DFT results

We ran HSE03 on a two-dimensional crystal of Br2Ni (space group R-3m) (3-layer slab) and found that its E_vac − E_CBM is 4.24 eV.
When the (010) surface of Ge2SiN4 (space group P21/m) (4.6 Å film) is calculated with DFT (PBE), the E_vac − E_CBM is 5.50 eV.
We ran r2SCAN meta-GGA on α-quartz O2Si (0001) (space group P3_121) (9.1 Å thick layer) and found that its E_vac − E_CBM is 4.39 eV. When O2Si (amorphous) is measured, the electron affinity is 0.9 eV (298 K).
We ran DFT (PBE) on zinc-blende InSb (110) (11.7 Å thick layer) and found that its E_vac − E_CBM is 4.04 eV. In the lab, it shows an electron affinity of 4.59 eV (single crystal, (110) face, photoelectric threshold minus gap).
When the (100) surface of Cd5S3Se2 (space group I-4m2) (8.4 Å film) is calculated with DFT (PBEsol), the E_vac − E_CBM is 4.35 eV.
We ran r2SCAN meta-GGA on AlCu2InO4 (11-20) (space group R-3m) (4.6 Å thick layer) and found that its E_vac − E_CBM is 3.98 eV.
We ran MS2 on HfO4Sn (100) (space group Cmmm) (16.9 Å thick layer) and found that its E_vac − E_CBM is 5.81 eV.
When a two-dimensional crystal of GeSb2Se2Te2 is calculated with rVV10 (remark: doubtful), the E_vac − E_CBM is 5.50 eV.
When alpha-HO2Sc (010) (space group Pnma) (6.5 Å thick layer) is calculated with DFT (PBE), the E_vac − E_CBM is 2.00 eV.
We ran r2SCAN meta-GGA on Mg2O3Zn (001) (space group I4/mmm) (6.3 Å thick layer) and found that its E_vac − E_CBM is 2.01 eV.
When a two-dimensional crystal of Se3TeW2 (space group C2/m) (1 monolayer) is calculated with HSE06@PBE (remark: doubtful), the E_vac − E_CBM is 3.34 eV.
When K4P2Zn (11-20) (space group R-3m) (8.5 Å thick layer) is calculated with HSE06 hybrid DFT, the E_vac − E_CBM is 2.24 eV.